Computed values

Crystal  Case  Theory  Remark  Segregation energy for the energetically preferred site, interstitial solute in bulk NiAl as reference (negative = stable segregation) [eV]
fluorine interstitial at the Σ5 (210)[001] symmetric tilt GB in NiAl (CsCl structure type)  one impurity atom per 0.73 nm²  DFT (r2SCAN)  not checked against measurements  -2.04